Simulation summary

PBEsol gives SrHfCuAs2 (space group I-4m2) a ΔEf of -0.75 eV per atom.

LAK gives Hf4CuGeN2 (space group P-6m2) (remark: doubtful: it includes the strain energy of another functional's geometry) a ΔEf of -0.98 eV per atom.

PBEsol+D3(BJ) predicts that CsNa2BN2 (space group I4/mmm) has a ΔEf of -0.80 eV per atom.

LDA predicts that Y2CuGa (space group Fm-3m) has a ΔEf of -0.45 eV per atom.

LDA gives HfZrNi4Cu6 (space group Immm) (remark: doubtful: it includes the strain energy of another functional's geometry) a ΔEf of -0.19 eV per atom.

HSE06 predicts that NaGeSb (space group P3m1) has a ΔEf of -0.20 eV per atom.

r²SCAN predicts that NbIrSi (space group F-43m) has a ΔEf of -0.84 eV per atom.

PBEsol gives ZrVAs2 (space group P63mc) (remark: not the ground state) a ΔEf of -0.77 eV per atom.

r²SCAN gives HfAu2Zn (space group P4/mmm) a ΔEf of -0.39 eV per atom.

r²SCAN+D3(BJ)-ATM gives KNaGe2H6 (space group Pm) a ΔEf of -0.13 eV per atom.

r²SCAN gives Y2RhCdAl4 (space group Amm2) a ΔEf of -0.62 eV per atom.

PET-OMat-S (machine-learned potential) predicts that YZrAg4 (space group Cmmm) has a ΔEf of -0.19 eV per atom.

r²SCAN predicts that MgVN2 (space group R-3m) has a ΔEf of -1.15 eV per atom.

PBEsol predicts that ordered MnS0.8Se0.2 (space group Cm) (remark: not the ground state) has a ΔEf of -0.32 eV per atom.

PET-OMat-S (machine-learned potential) gives WNi3Zn2 (space group P4/mmm) a ΔEf of -0.16 eV per atom.

r²SCAN predicts that MgTaNi2 (space group P4/mmm) has a ΔEf of -0.18 eV per atom.

PET-OMat-S (machine-learned potential) gives Fe2Pt3Mn (space group C2/m) (remark: not the ground state) a ΔEf of -0.27 eV per atom.

r²SCAN predicts that BaSr3AsSe2I (space group Pm) has a ΔEf of -2.01 eV per atom.

r²SCAN+D3(BJ)-ATM predicts that Sc5Y3N8 (space group P4mm) has a ΔEf of -2.10 eV per atom.

PBEsol predicts that Y2Se3 (space group C2/c) has a ΔEf of -1.88 eV per atom.

r²SCAN predicts that AgScGeO4 (space group I-4) has a ΔEf of -2.08 eV per atom.

PBEsol gives K3AgAu2Cl6 (space group C2/m) a ΔEf of -1.11 eV per atom.

r²SCAN+D3(BJ) gives ordered InP0.2As0.8 (space group I-4m2) a ΔEf of -0.36 eV per atom.

SevenNet-0 (machine-learned potential) predicts that ordered ZnSe0.25Te0.75 (space group P4/mmm) has a ΔEf of -0.25 eV per atom.